formula	space group	method	electronic density of states at the Fermi level N(E_F) [per eV per atom]
UScPt6	P4/mmm	DFT-r2SCAN	0.43